[HSE06] Cl2PtS (P-1, #2), biaxial ε∥ = -2.4%, (100) plane: computed band gap = 2.89 eV
[HSE06] Sr4N4ClF (C2): computed band gap = 0.00 eV
[LAK] calcium tin fluoride (CaSnF6) (Fm-3m, #225): computed band gap = 6.57 eV
[HSE06] Ti-Cu-Ni compound Ti4CuNi (P4/mmm, #123): computed band gap = 0.00 eV